According to DFT (PBEsol), ordered Ga0.25Al0.75As0.5Sb0.5 (space group P3m1, No. 156) has a cell length a of 4.176 Å, a lattice parameter c of 13.78 Å, a calculated density of 4.342 g/cm^3 and an average nearest-neighbor distance ⟨dNN⟩ of 2.521 Å.
According to rigid-ion Morse (force field), ordered Sn0.25Si0.75O2 (space group C2, No. 5) has a bulk modulus B0 of 10 GPa.